gas-phase reaction TaMeCl4 → TaCl4 + Me; ωB97M-V//PBE0-D3(BJ); bond dissociation enthalpy at 298 K 221.3 kJ/mol; Gibbs energy of reaction at 298 K and 1 bar 174 kJ/mol; Gibbs energy of reaction at 500 K and 1 bar 142 kJ/mol; Gibbs energy of reaction at 700 K and 1 bar 110 kJ/mol
a-InGaZnO4 (cooling rate 270 K/ps), O atom (bonded to 3 In and 1 Ga at 1.84 to 2.31 Å), pristine structure from quench run 4; HSE06 on r2SCAN geometries (remark: such values missed their lab check; a learned potential made the glass); quadrupole coupling C_Q of ¹⁷O 3.28 MHz
cubic Y2O3, missing Y atom (V_Y), charge -2, spin 1/2, on the Y site with 6 O at a mean 2.28 Å, about C1 symmetry, nucleus: Y with 6 O at 2.23 to 2.32 Å, 2.3 Å from the atom with the most spin; hybrid DFT (HSE06) (remark: this charge is never the stable one); net spin on the atom (in its Voronoi cell) -0.006 electrons; net s spin on the atom (in its PAW sphere) -0.001 electrons; net p spin on the atom (in its PAW sphere) -0.004 electrons; net d spin on the atom (in its PAW sphere) -0.008 electrons; net f spin on the atom (in its PAW sphere) 0.001 electrons
Mg-Zr co-doped h-BN-like GaN (16.7% Mg, 16.7% Zr of cation sites), constrained to be planar, unstressed, disorder represented by a single Ga32Mg8Zr8N48 quasirandom cell; HSE06 on r2SCAN+rVV10 geometries (remark: this method missed its lab check); computed band gap (counting any defect levels) 2.40 eV
4H-SiC (P63mc), Sr on Si's site, on the 2a site with 4 C neighbours at a mean 1.88 Å; DFT (r2SCAN) (remark: the spin is unsure); unpaired electrons (charge +2) 4; unpaired electrons (charge +1) 3; unpaired electrons (charge 0) 2; unpaired electrons (charge -1) 1; unpaired electrons (charge -2) 0.0; local moment on the Sr atom (charge +2, in its PAW sphere) 0.49 μB
wurtzite GaN, Ga on the N site (Ga_N), charge -1, spin 1/2, about Cs symmetry, nucleus: Ga with 4 N at 1.91 to 1.95 Å, 4.94 Å from the atom with the most spin, mean of 2 alike; DD-PBE0 on HSE06 geometries (remark: the isotropic part lacks core polarization); isotropic ⁶⁹Ga hyperfine coupling a 34.3 MHz; axial ⁶⁹Ga hyperfine coupling b (A∥ = a + 2b) 2.65 MHz
Ru atom inserted into amorphous HfO2, net charge 0, mean of per-cell minimum-energy sites; DD-PBE0 on r2SCAN geometries (remark: not checked against measurements; a learned potential made the glass); solution energy (against a free Ru atom) -2.56 eV
amorphous HfO2 film on amorphous Al2O3, Hf atom (bonded to 5 O at 1.95 to 2.26 Å; 2.1 Å from the defect's centre; 0.4 Å into the amorphous HfO2 from the interface) at an O vacancy (charge 0; 0.3 Å into the amorphous Al2O3 from the interface) in a stack; HSE06 ΔSCF (remark: atoms' shifts narrowly missed their lab check; one small model of the interface; the frozen core made Hf's shifts 21% too large in test molecules); core-level Hf 4f binding-energy shift (relative to the mean line inside the amorphous HfO2 without the defect) -0.49 eV
m-ZrO2, Zr self-interstitial (Zr_i), charge +1, spin 1/2, about C1 symmetry, nucleus: Zr with 7 O at 2.05 to 2.28 Å, 5.32 Å from the atom with the most spin; hybrid DFT (HSE06) (remark: hardly checked against measurements for such a metal; the orbital term is left out, and may be large; the isotropic part lacks core polarization); axial ⁹¹Zr hyperfine coupling b (A∥ = a + 2b) -0.49 MHz
superlattice built from repeated rutile TiO2/SiO2 (101) bilayers, 2 + 2 cation planes per period, cell relaxed to zero stress, P21/c; r2SCAN+rVV10 (remark: not checked against measurements); share of O in the valence band edge 1; share of Ti in the conduction band edge 0.87; share of O in the conduction band edge 0.11
α-cristobalite SiO2(101) surface with 4.9 single silanols/nm², etch step (*O)3SiF + PF3(g) → (*O)2SiF2 + *OPF2 (PF3 breaking the Si-O back bond), simulation box with 1.63 nm² in-plane area; r2SCAN+rVV10; length of the new Si-F bond in the product 1.57 Å; length of the new O-P bond in the product 1.62 Å
gas-phase reaction InCl2(NSi2H6) → InCl2 + NSi2H6, NSi2H6: disilylamido; PBE0-D3(BJ) (remark: not checked against measurements); bond dissociation enthalpy at 298 K 297.5 kJ/mol; reaction entropy at 298 K and 1 bar 185 J/(mol K)
bare Si(100), with buckled dimers (p(2×2)), F atom (in F3S; bonded to S; F-S 1.61 Å) of reacted SF6 (split into F3S (on Si) and 3 × F (on Si)), coverage 0.85 per nm²; r2SCAN on r2SCAN+rVV10 geometries (remark: other products may be lower); Bader charge of F (ground state) -0.66 e
subsurface interstitial B under the ferromagnetic Co(0001) surface, areal boron concentration 2.1 nm⁻², lowest-energy configuration with the atom 2.15–4.3 Å below the surface; rev-vdW-DF2; height of B above the clean surface's top atoms -2.90 Å; distance from B to the nearest Co 1.88 Å; Bader charge of B -0.15 e; change in the slab's magnetic moment -1.6 μB
P42/nmc tetragonal HfO2, Sb on 18.8% of cation sites, compensating O vacancies on 4.69% of O sites, unstressed, disorder represented by a single Hf26Sb6O61 quasirandom cell; DFT (LDA) (remark: not checked against measurements; the tetragonal cell is distorted, and is tetragonal only on average); mean optical permittivity 5.51
amorphous indium gallium zinc oxide with an atomic ratio of In:Ga:Zn = 3:1:1, In atom (neighbours O at 2.05, 2.12, 2.13, 2.15 and 2.35 Å; nearest metal In at 3.10 Å; 2.44 Å from the defect) at interstitial H (charge +1; as a hydroxyl; nearest metals In at 2.4 Å, In at 2.8 Å, Zn at 2.8 Å, In at 2.8 Å and In at 2.9 Å); HSE06 on r2SCAN geometries (remark: such values missed their lab check, which had only other elements; a learned potential made the glass); quadrupole coupling C_Q of ¹¹⁵In -199 MHz; field-gradient asymmetry η 0.36
gas-phase reaction MnCp(CO)3 → MnCp(CO)2 + CO; PBE0-D3(BJ); Mn-C distance to the leaving ligand in the reactant 1.777 Å; total Wiberg-Mayer bond order to the leaving ligand 1.00; relaxed force constant of the bond that breaks 333 N/m; Bader charge on the leaving ligand in the reactant -0.24 e; electronic dissociation energy to unrelaxed fragments 250 kJ/mol
a 4-atom Al cluster on Ru(0001), lowest flat-lying form; r2SCAN+rVV10; shortest Al-Al distance within the cluster 2.70 Å; shortest distance to a surface Ru atom 2.46 Å; net Bader charge on the cluster 4.42 e; net Hirshfeld spin moment on the cluster 0.0 μB; adhesion energy against the free cluster frozen in this shape (positive if bound) 12.96 eV
ZrO2 in the monoclinic P21/c structure, Al content 6.25% of cation sites, oxygen-vacancy content 1.56% compensating and 1.56% uncompensated, per oxygen site, unstressed, disorder represented by a single Zr30Al2O62 quasirandom cell; r2SCAN+rVV10; mean Bader charge of Al 2.59 e; mean Bader charge of Zr 2.64 e; mean Bader charge of O -1.36 e
gas-phase electron-impact dissociative ionization SnCl(OH)3 + e⁻ → Cl⁺ + Sn(OH)3 + 2e⁻; CCSD(T)//ωB97X-D3(BJ) (remark: not checked against measurements); thermochemical threshold energy at 0 K 16.69 eV
hexagonal La2O3 (P-3m1), Si at the La position (Si_La), lowest-energy configuration for each charge state; hybrid DFT (HSE06) (remark: not checked against measurements); change in formation energy at a hydrostatic volume change of -1.5% (charge +1, Fermi level at the valence band top) -16 meV; change in formation energy at a hydrostatic volume change of +1.5% (charge +1, Fermi level at the valence band top) -5 meV; change in formation energy at -2% biaxial strain in the (001) plane (charge +1, Fermi level at the valence band top) -546 meV; change in formation energy at +2% biaxial strain in the (001) plane (charge +1, Fermi level at the valence band top) 418 meV; change in formation energy at -1% strain under uniaxial stress along [100] in the most favourable orientation (charge +1, Fermi level at the valence band top) -13 meV; change in formation energy at +1% strain under uniaxial stress along [100] in the most favourable orientation (charge +1, Fermi level at the valence band top) 49 meV
NiSi (Pnma), In at the Ni position (In_Ni); RPBE on r2SCAN geometries (remark: not checked against measurements); solution energy (against bulk In and bulk Ni) 3.90 eV
formation of the B(OH)2⁺/F⁻ ion pair in electron collisions with free BF(OH)2 molecules; ωB97M-V//ωB97X-D3(BJ) (remark: not checked against measurements); thermochemical threshold energy at 0 K 10.56 eV
antiparallel bilayer of Bi2Se3 on InSe midway between AbbA BaCbA and AbbA CbAcB stacking, registry given bottom first, anions in caps, strained to a shared lattice constant a; HSE06-D3(BJ) on r2SCAN+rVV10 geometries (remark: not checked against measurements; sensitive to the layer spacing, which this method didn't relax); energy relative to AbbA BaCbA stacking 20.71 meV per unit cell